PBEsol predicts that a (010) slab of Fr2Tl3I5 in C2/m (10.1 Å film) has an electron affinity of 1.86 eV. HSE12 gives a sheet of In6Ga2TeSe7 in Cm (2 layers) (remark: doubtful) an electron affinity of 3.96 eV. HSE06 gives a (010) slab of InAl2P3 in Cc (5.9 Å film) an electron affinity of 4.57 eV. r2SCAN+SOC gives a sheet of ScOI an electron affinity of 3.69 eV. r2SCAN+D3(BJ) predicts that an atomically thin sheet of arsenic (As) in P-3m1 (1 layer) has an electron affinity of 3.72 eV. PBEsol predicts that a (11-20) slab of CaMg5As4 in P-3m1 (8.6 Å film) has an electron affinity of 3.51 eV. HSE06@PBE predicts that a (11-20) slab of MgZnSSe in R3m (6.0 Å film) has an electron affinity of 3.07 eV. HSE06 predicts that a (11-20) slab of GdZnPO in R-3m (9.7 Å film) has an electron affinity of 2.48 eV. HSE06 gives a (11-20) film of SrAlSiH (about 8 Å thick, with Cl for the outermost H) an electron affinity of 3.46 eV. EV93 predicts that a (100)-oriented film of Ba2CdB2O6 (about 8 Å thick, with Sr for the outermost Ba) has an electron affinity of 1.69 eV. HSE06+D3 predicts that a sheet of VNICl3 in P-1 (1 layer) has an electron affinity of 4.83 eV. HSE06 gives the (100) surface of Mg2HgZnS4 in I-42m (11.3 Å film) an electron affinity of 3.54 eV. r2SCAN+D3(BJ) predicts that an atomically thin sheet of Mg2Al2Se3Te2 in P-3m1 (1 layer) has an electron affinity of 2.87 eV. LDA predicts that a (100) slab of AgCuIn2Te4 in I-42m (9.5 Å film) has an electron affinity of 4.82 eV. PBEsol gives the (100) surface of SnGeO4 in Pmmm (7.6 Å film) an electron affinity of 6.16 eV. r2SCAN gives a (100) slab of tetragonal silver tantalate (8.3 Å film) an electron affinity of 3.97 eV.